Simulation summary

trigonal Mg2HgSeTe2 (space group P3m1, No. 156) / SevenNet-0 (machine-learned potential) / lowest optical-branch frequency at the BZ center (negative for an imaginary mode): 30.07 cm^-1
tetragonal ordered LiTa0.5Nb0.5O3 (space group P4/mmm, No. 123) / SevenNet-0 (machine-learned potential) / lowest optical-branch frequency at the BZ center (negative for an imaginary mode): -259.2 cm^-1
hexagonal ordered W0.5Mo0.5Se2 (space group P-6m2, No. 187), -0.75% (0001) biaxial strain / GFN1-xTB (tight binding) / lowest optical-branch frequency at the BZ center (negative for an imaginary mode): 21.20 cm^-1
tetragonal LaC2 / PW91 / lowest optical-branch frequency at the BZ center (negative for an imaginary mode): 273.2 cm^-1